We ran r²SCAN on Ag14MnAu (P-1, no. 2) and found that its average distance between Mn and its 12 nearest neighbours is 2.888 Å.

We ran GGA-PBEsol on MnFe3PdNi5 (Pmm2, no. 25) and found that its average distance between Mn and its 12 nearest neighbours is 2.506 Å.